First-principles data

crystal, case, theory, remark, quadrupole coupling C_Q of ¹⁷O [MHz], field-gradient asymmetry η
a-InGaZnO4 (cooling rate 3 K/ps), "O atom (bonded to 2 In, 1 Ga and 1 Zn; 2.72 Å from the defect) at an O vacancy (charge +2; the missing O was bonded to 1 In, 2 Ga and 1 Zn; nearest metals In at 2.2 Å, Zn at 2.4 Å, Ga at 2.5 Å, Ga at 2.8 Å and In at 3.1 Å)", r2SCAN meta-GGA, such values missed their lab check; a learned potential made the glass, -3.93, 0.44